Computed values

Q: What does r²SCAN+rVV10 with HSE06 band edges give for cubic MgSe (100) with a cubic InAs (100) overlayer?
A: The valence offset (film less substrate) is 1.28 eV and the conduction offset (film less substrate) is -0.97 eV.

Task: estimate the r²SCAN+rVV10 with HSE06 band edges result for orthorhombic MgB7 (001) with a rhombohedral Bi2GeTe4 (0001) overlayer.
Answer: valence offset (film less substrate) 0.68 eV